We ran PBE0-D3(BJ) on gaseous Zr(NMe2)3(NEt2) and found that its shortest center-to-ligand Zr-N distance is 2.051 Å, its maximum Zr-N distance between the central atom and its ligands is 2.058 Å, its intrinsic atomic orbital (IAO) charge of the central Zr atom is 1.37 e and its QTAIM atomic charge q(Zr) at the central atom is 2.39 e.
We ran harmonic transition-state theory on RPBE//rev-vdW-DF2 on the reaction Mo((CH3)3CN)(NH)* → Mo((CH3)3CN)N* + H* on Mo/N-terminated β-Mo2N(001) (remark: the program warned about an electronic state) and found that its log₁₀ of the forward rate constant k$_{f}$ (s⁻¹) at 200 °C is -1.4, its log₁₀ of the forward rate constant k$_{f}$ (s⁻¹) at 300 °C is 1.1, its log₁₀ of the forward rate constant k$_{f}$ (s⁻¹) at 400 °C is 2.9 and its log10 of the reverse rate constant in s⁻¹ at 300 °C, per site at unit coverages is 4.5.
We ran a mean-field microkinetic model on RPBE//rev-vdW-DF2 (worse than guessing on published processes) on the MoI$_{4}$/CH$_{3}$OH thermal ALD process for Mo on Mo(110) (doses: 10 Pa for 2 s then 100 Pa for 10 s, with 5 s purges) (remark: this model missed its lab check; unlimited, CVD-like growth from an endless supply of gas) and found that its net number of Mo atoms deposited per unit area per cycle at 200 °C is 0.67 atoms/nm², its net number of Mo atoms deposited per unit area per cycle at 300 °C is 67 atoms/nm² and its net number of Mo atoms deposited per unit area per cycle at 400 °C is 1600 atoms/nm².
We ran harmonic transition-state theory on r2SCAN+rVV10//rev-vdW-DF2 on the reaction RuF5* + AlH3* → AlH3F* + RuF4* on the Al-terminated RuAl(100) surface (remark: the same calculation in rev-vdW-DF2 missed its lab check on barriers) and found that its lg(k$_{f}$/s⁻¹) at 200 °C, site-normalised, unit coverages is 3.6, its lg(k$_{f}$/s⁻¹) at 300 °C, site-normalised, unit coverages is 5.3, its lg(k$_{f}$/s⁻¹) at 400 °C, site-normalised, unit coverages is 6.6 and its log10 of the reverse rate constant in s⁻¹ at 300 °C, per site at unit coverages is -16.0.
When a single Ag adatom on bare α-Al2O3(0001) is calculated with r2SCAN+rVV10, the d(ad–O), shortest, most stable site is 2.48 Å, the vertical adatom height in the most favourable adsorption site, referenced to the clean surface's outermost atom is 1.97 Å, the q$_{Bader}$ at the most stable adsorption site is 0.03 e and the unsigned Hirshfeld spin moment of the adatom in its ground-state adsorption site is 0.61 μB.
When the reaction COH* → OH* + C* on Sc/Si-terminated ScSi(010) (axes c < a < b) is calculated with harmonic transition-state theory on RPBE//rev-vdW-DF2 (remark: no saddle, as the path falls straight to the products), the log10 of the reverse rate constant in s⁻¹ at 300 °C, per site at unit coverages is -1.4.
We ran r2SCAN-D4//ωB97X-D3(BJ) on the gas-phase dissociative ionization e⁻ + BMe2(OMe) → BMe2⁺ + OCH3 + 2 e⁻ (remark: not checked against measurements) and found that its 0 K thermochemical threshold energy is 11.58 eV.
When an O atom (bonded to 2 In and 1 Ga; 3.69 Å from the defect) at an O vacancy holding one H (charge -1; as H on metal; the missing O was bonded to 2 In and 1 Ga; nearest metals Ga at 1.6 Å, In at 1.9 Å, In at 2.3 Å, In at 3.2 Å and Zn at 3.3 Å) in amorphous InGaZnO_x (In/Ga/Zn molar ratio 1/2/1) is calculated with r2SCAN meta-GGA (remark: such values missed their lab check; a learned potential made the glass; metals trap two of the electrons, and in HSE06 such forms are almost never as stable as charge +1), the ¹⁷O quadrupolar coupling constant C_Q is 4.75 MHz and the electric field gradient asymmetry parameter is 0.27.
We ran ωB97M-V/SMD//B3LYP-D4 on the aqueous hydrolysis of the Si-N bond of Si(NHSiH$_{3}$)$_{3}$-NH$_{2}$ (Si3N4 cluster model) assisted by ethylenediamine (EDA) (3 further explicit waters, etchant at 1 mol/L, associative path) (remark: this method missed its lab check; ωB97M-V's Si-N barriers are far below those from measured etch rates) and found that its gas-phase electronic contribution to the activation free energy at 25 °C is -15.9 kJ mol⁻¹, its implicit solvation contribution to the free energy barrier at 25 °C is 7.4 kJ mol⁻¹, its zero-point vibrational energy (ZPVE) contribution to the Gibbs energy of activation at 25 °C is 9.8 kJ mol⁻¹, its thermal enthalpy contribution to the Gibbs free energy of activation at 25 °C is -5.0 kJ mol⁻¹ and its entropic component of the activation free energy (−TΔS, 25 °C) is 67.5 kJ mol⁻¹.
We ran r2SCAN+rVV10 on the band of the O-H stretch of weakly hydrogen-bonded OH bonded to three In (the higher in wavenumber of 2 such; one mode per cell) at the reacting site after the step O-H* + HfCl4 → O-HfCl3* + HCl on hydroxyl-terminated bixbyite In$_{2}$O$_{3}$(111) with 3.4 bridging OH groups per square nanometer (1.8 nm² cell) (remark: the product may have lower forms) and found that its d$_{avg}$ of the bonds involved in the stretching mode is 0.971 Å, its Cartesian spring constant between the bonded atoms along the internuclear axis is 46.0 eV/Å² and its length of the H···Cl hydrogen bond is 2.51 Å.
When an O atom (bonded to 2 Al at 1.79 to 1.83 Å and 1 Zn at 2.11 Å; 4.1 Å from the defect's centre; 0.6 Å into the amorphous Al2O3 from the interface) at an O vacancy with 2 N in place of 2 O beside it (charge +2; 1.2 Å into the amorphous Al2O3 from the interface) in a stack of amorphous Al$_{2}$O$_{3}$ on an amorphous InGaZn$_{4}$O$_{7}$ substrate is calculated with r2SCAN ΔSCF on HSE06 geometries (remark: atoms' shifts narrowly missed their lab check; one small model of the interface; includes a wider rearrangement of the stack; includes this model's interface dipole), the O 1s binding energy shift relative to the average inside the defect-free amorphous InGaZn$_{4}$O$_{7}$ is 1.09 eV.
When the MnP-type RhSi(011) slab with one Pt-for-Si substitution 2.6 Å from its Si-terminated surface (axes b < a < c) is calculated with BEEF-vdW on rescaled rev-vdW-DF2 geometries (remark: the same calculation in rev-vdW-DF2 missed its lab check on pure metals), the substitution energy of Pt for Si relative to bulk Pt and bulk Si is 2.69 eV and the segregation energy ΔE$_{seg}$ referenced to a like site 4.2 Å beneath the surface (negative values favour this site) is -0.21 eV.
When Pt on C's site in 3C-SiC in F-43m (neutral, 1e20 defects/cm³) is calculated with r2SCAN + T-matrix and Boltzmann transport (remark: this method missed its lab check), the mean defect scattering rate of 2 THz phonons is 7.3 ns⁻¹, the mean defect scattering rate of 3 THz phonons is 610 ns⁻¹, the mean defect scattering rate of 4 THz phonons is 200 ns⁻¹, the mean defect scattering rate of 6 THz phonons is 67 ns⁻¹, the mean defect scattering rate of 8 THz phonons is 110 ns⁻¹ and the mean defect scattering rate of 12 THz phonons is 130 ns⁻¹.
When Co(CO)3(NO) adsorbed on Si-terminated CoSi2(111) precovered with 16.1 Si per nm² (1.12 nm² cell) is calculated with r2SCAN+rVV10//rev-vdW-DF2 (remark: the same calculation in rev-vdW-DF2 missed its lab check on clean surfaces; it binds differently on the clean surface), the E$_{ads}$ − E$_{ads}$(clean surface), positive if weaker is -0.63 eV.
We ran rev-vdW-DF2 on Al(CH$_{3}$) on Ir(111) (1.03 nm² cell) (remark: not checked against measurements) and found that its mean energy of formation per adsorbate from Al(s), CH$_{4}$(g) and H$_{2}$(g) at 1.0 per nm² is -1.63 eV, its mean energy of formation per adsorbate from Al(s), CH$_{4}$(g) and H$_{2}$(g) at 2.9 per nm² is -1.66 eV, its mean energy of formation per adsorbate from Al(s), CH$_{4}$(g) and H$_{2}$(g) at 3.9 per nm² is -1.67 eV, its mean energy of formation per adsorbate from Al(s), CH$_{4}$(g) and H$_{2}$(g) at 5.8 per nm² is -1.65 eV, its mean energy of formation per adsorbate from Al(s), CH$_{4}$(g) and H$_{2}$(g) at 6.8 per nm² is -1.64 eV and its mean energy of formation per adsorbate from Al(s), CH$_{4}$(g) and H$_{2}$(g) at 8.7 per nm² is -1.46 eV.
We ran a collision-limit estimate on PBE0-D3(BJ) on the gas-phase reaction Ir(MeCp)(chd) → Ir(chd) + MeCp (chd: 1,3-cyclohexadiene) (remark: not checked against measurements) and found that its upper limit of log10 k∞ (k∞ in s⁻¹) at 200 °C is -35.6, its upper limit of log10 k∞ (k∞ in s⁻¹) at 300 °C is -25.7 and its upper limit of log10 k∞ (k∞ in s⁻¹) at 400 °C is -18.7.